tetragonal BaCuPS4 [I-4, No. 82], (100)-oriented surface, 6.8 Å film; HSE06; ionization potential (IP) 6.0 eV
orthorhombic KO4Pt2Rb [Amm2, No. 38]; r2SCAN; unit-cell parameter a 6.070 Å; b-axis length 4.642 Å; unit-cell edge length c 11.78 Å; density 5.789 g/cm3; average nearest-neighbor distance 2.167 Å; shortest nearest-neighbor distance 1.962 Å
tetragonal Pt8V [I4/mmm, No. 139], (110)-oriented surface, 5.9 Å film; r2SCAN; WF 5.5 eV
Hf2Zr16Zn3N3 [P1], close pair; HSE06; average DOS within approximately ±0.4 eV of the Fermi level 0.595 states/eV per atom
Bi3Se4 [R-3m]; HSE06+D3(BJ); average DOS within approximately ±0.4 eV of the Fermi level 0.306 states/eV per atom
tetragonal IrO2 [P42/mnm, No. 136], Zr_Ir center, 1 in 8; PBEsol; average DOS within approximately ±0.4 eV of the Fermi level 0.444 states/eV per atom
tetragonal SbSc4Te3 [I4/mmm, No. 139]; PBEsol; bulk elastic modulus 70 GPa
monoclinic S7SeTa3W [Cm, No. 8], I_S center (site 6 of 7), 1 in 21; PET-OMAD-S (machine-learned potential) (remark: doubtful: it includes the strain energy of another functional's geometry); ΔE_sub 0.5 eV
HfFe6Ge4Si2 [P6/mmm], Zn substituting for Fe, 1 in 18; optB86b-vdW (remark: doubtful: it includes the strain energy of another functional's geometry); ΔE_sub 1.0 eV
monoclinic AgS2Y [C2, No. 5], (100)-oriented surface, 6.6 Å film; PBEsol; CBM depth below vacuum 3.6 eV
tetragonal NpSn3 [P4/mmm, No. 123]; r2SCAN; average DOS within approximately ±0.4 eV of the Fermi level 0.643 states/eV per atom; maximum atom-resolved spin moment 3.831 μB [measured: NpSn3 (AuCu3 type, Pm-3m): ordered moment 0.29 μB (for Np, from Mössbauer effect, not neutrons)]
Ag5Au6Sn, (010) thin film, about 9 Å thick ({11-20} on the underlying hexagonal axes), with Li for the outermost Ag; HSE12; calculated bandgap energy 0.0 eV
orthorhombic Ca2CuPd2 [Fdd2, No. 43]; r2SCAN; average DOS within approximately ±0.2 eV of the Fermi level 0.365 states/eV per atom
hexagonal Si2W, Re_Si center, 1 in 18; r2SCAN+rVV10; calculated HOMO-LUMO gap 0.000 eV
Sr2NiCu3Si2 [P3m1], (11-20) surface, 6.1 Å film; r2SCAN; average nearest-neighbor distance 2.501 Å; height difference between the highest and lowest nuclei in the film 4.961 Å; shortest nearest-neighbor distance 2.239 Å
rhombohedral Co3Ge2Zn2 [R-3m, No. 166], (0001)-oriented surface, 12.9 Å film; PBEsol; specific surface energy 1.5 J/m^2
tetragonal Al7AuSr2 [P4mm, No. 99], Zn_Al center (site 1 of 5), 1 in 28; HSE06 (remark: doubtful: it includes the strain energy of another functional's geometry); ΔE_sub 0.1 eV
2H-YCuO2 [P63/mmc], Mn substituting for Y, 1 in 8; HSE06; calculated widest DOS gap near the Fermi level E_F 2.009 eV; calculated HOMO-LUMO gap 1.615 eV; total magnetic moment per cell 4 μB; maximum atom-resolved spin moment 3.880 μB [measured: undoped YCuO2 (phase not stated): optical gap 3.5 eV]
MgHgI2 [R-3m], (11-20) surface, 6.1 Å film; PBEsol; ionization potential (IP) 5.8 eV
trigonal La2Mg6Si3 [P31m, No. 157], neutral Si_Mg center (7-fold site), 66-atom cell; PBEsol; average DOS within approximately ±0.4 eV of the Fermi level 0.261 states/eV per atom
Mo2SSe3, two-dimensional crystal; HSE06 (remark: doubtful); ionization potential (IP) 6.1 eV
rhombohedral CuGePSe [R3m, No. 160], neutral P_Se center, 28-atom cell, from the pure elements; N12 (remark: doubtful: it includes the strain energy of another functional's geometry); formation energy E_f 0.7 eV
tetragonal Ag2NiO2Se2Sr2 [I4/mmm, No. 139], (100)-oriented surface, 7.9 Å film; r2SCAN; average nearest-neighbor distance 2.357 Å; height difference between the highest and lowest nuclei in the film 6.628 Å; shortest nearest-neighbor distance 1.868 Å
monoclinic As5Ga5InP [Pm, No. 6], Al_Ga center (site 4 of 5), 1 in 10; r2SCAN+D3(BJ); ΔE_sub -0.3 eV
tetragonal O5Sc2Si [I41/amd, No. 141], neutral V_Si center, 32-atom cell; PBEsol; total magnetic moment per cell 3.999 μB; maximum atom-resolved spin moment 0.616 μB
Ti2AlO5 [Cmcm]; HSE06; calculated bandgap energy 0.0 eV
La2ScAg [P4mm]; LDA; average DOS within approximately ±0.4 eV of the Fermi level 1.365 states/eV per atom
rhombohedral AgAl4Ge2La [R-3m, No. 166]; rMS-RPBEl; average DOS within approximately ±0.4 eV of the Fermi level 0.246 states/eV per atom
Sr2Cu4GeP3 [P-4m2], Sb substituting for P (4-fold site), 1 in 12; PBEsol; average DOS within approximately ±0.4 eV of the Fermi level 0.293 states/eV per atom
orthorhombic Ag2Ge3HgYb3 [Amm2, No. 38]; r2SCAN (remark: doubtful); average DOS within approximately ±0.4 eV of the Fermi level 4.436 states/eV per atom
monoclinic Hf2MoO10W [Pm, No. 6]; SCAN (remark: doubtful); m_h* (harmonic average over directions) 2.800 m_e
monoclinic Al4Cu2Ti3 [C2/m, No. 12], (110)-oriented surface, 11.2 Å film; PBEsol; specific surface energy 2.1 J/m^2